{"compound": "bare RuAl(110)", "system": "surface Ru atom (bonded to 6 Al and 4 Ru, and to Cl of the adsorbate; 0.1 Å above the adsorbate-free surface's top heavy atom; one of 2 alike) beside reacted SiH3Cl (split into SiH (on Ru), 2 × H (on Ru) and Cl (on Al and Ru)), coverage 1.00 per nm²", "method": "RPBE ΔSCF on r2SCAN+rVV10 geometries", "remark": "its lab check passed, but had no case like this; other products may be lower", "binding energy offset of the ruthenium 3d5/2 photoemission peak from the substrate's own peak [eV]": -0.01}